{"compound": "trigonal BaScMg2In2", "space_group": "P-3m1", "method": "DFT-LDA", "N(E) within ~0.2 eV of EF [states/eV per atom]": 0.672}
{"compound": "tetragonal YGaOSe2", "space_group": "P4/nmm", "method": "DFT-LDA", "atomic volume [Å³/atom]": 18.5}
{"compound": "monoclinic Li2InAlSeS3", "space_group": "Cm", "method": "r2SCAN meta-GGA", "highest Γ-point phonon frequency of the simulation cell [cm⁻¹]": 451.2, "excess enthalpy over a mechanical mixture of I-42m Li2InAlSe4 and I-42m Li2InAlS4 [meV/atom]": 3.085}
{"compound": "Y6Co4NiPd", "space_group": "I4/mmm", "method": "GGA-PBEsol", "total magnetic moment per atom [μB per atom]": 0.16}